Simulation summary

compound  space group  functional  remark  result
rhombohedral InS (indium monosulfide)  R-3m  r2SCAN+SOC  -  intrinsic σ/τ at 600 K 3.7e-05 ×10¹⁸ per Ω m s; intrinsic σ/τ at 900 K 0.0031 ×10¹⁸ per Ω m s
As2Se3  P-3m1  HSE06+SOC  -  intrinsic a-axis conductivity normalised by the relaxation time τ at 600 K 0.0038 ×10¹⁸ per Ω m s; intrinsic a-axis conductivity normalised by the relaxation time τ at 900 K 0.11 ×10¹⁸ per Ω m s; conductivity-to-relaxation-time ratio (undoped, c direction, 600 K) 0.0013 ×10¹⁸ per Ω m s; conductivity-to-relaxation-time ratio (undoped, c direction, 900 K) 0.040 ×10¹⁸ per Ω m s
orthorhombic YNbPt2Sn2  Pmn2_1  r2SCAN+SOC  The undoped crystal's own electrons and holes change the coefficient by 10 μV/K or more up to 10¹⁸ per cm³ at 600 K and up to 10¹⁹ at 900 K, and the second set's often at heavier doping and lower temperature too. Those values, of which some even have their sign reversed, hang on the gap, and on giving electrons and holes the same relaxation time. HSE06 gives these bands a gap of 0.93 eV  intrinsic a-axis conductivity normalised by the relaxation time τ at 300 K 1.8e-05 ×10¹⁸ per Ω m s; intrinsic a-axis conductivity normalised by the relaxation time τ at 600 K 0.023 ×10¹⁸ per Ω m s; intrinsic a-axis conductivity normalised by the relaxation time τ at 900 K 0.30 ×10¹⁸ per Ω m s; ratio of b-axis electrical conductivity to relaxation time at 300 K without doping 2.9e-06 ×10¹⁸ per Ω m s; ratio of b-axis electrical conductivity to relaxation time at 600 K without doping 0.0030 ×10¹⁸ per Ω m s; ratio of b-axis electrical conductivity to relaxation time at 900 K without doping 0.037 ×10¹⁸ per Ω m s
1T-hafnium diselenide  -  HSE06+SOC  -  intrinsic a-axis conductivity normalised by the relaxation time τ at 600 K 0.0013 ×10¹⁸ per Ω m s; intrinsic a-axis conductivity normalised by the relaxation time τ at 900 K 0.054 ×10¹⁸ per Ω m s; conductivity-to-relaxation-time ratio (undoped, c direction, 600 K) 0.00041 ×10¹⁸ per Ω m s; conductivity-to-relaxation-time ratio (undoped, c direction, 900 K) 0.018 ×10¹⁸ per Ω m s